Computed values

formula; symmetry; theory; mean atomic volume [Å^3/atom]
ScCuOSe; #129; r2SCAN; 14.8